Ca₂Si₂As₃Br₃ in No. 8; DFT (PBEsol); lowest zone-centre optic mode frequency (negative when imaginary) -57.06 cm⁻¹
GaCuGe₂O₆ in No. 146; r2SCAN meta-GGA; density of electronic states g(E) within roughly 0.4 eV on either side of the Fermi level 0.086 states/eV per atom
(112̄0) Zn₃SeTe₂ surface in No. 156, 8.5 Å film; r2SCAN meta-GGA; surface energy γ 0.30 J m-2
HfNb2 in P-3m1, (11-20) surface, 7.1 Å film; PET-OMAD-S (machine-learned potential); surface energy γ 1.84 J m-2
(001) silicon-II surface, 4.0 Å film; DFT-LDA; density of electronic states g(E) within roughly 0.4 eV on either side of the Fermi level 0.455 states/eV per atom
Ti6CN5 in C2/m, (010) surface, 9.0 Å film; DFT (PBE); surface energy γ 2.60 J m-2
B20 CoSi in P213, neutral Co vacancy, 32-atom cell, Si-rich; DFT (PBE) (remark: doubtful: it includes the strain energy of another functional's geometry); defect formation energy 0.12 eV
(101̄0) MoSiC₂ surface in No. 186, 13.4 Å film; DFT (PBEsol); mean nearest-neighbour distance 1.900 Å; slab thickness between the outermost nuclei 12.31 Å; closest atom–atom distance 1.801 Å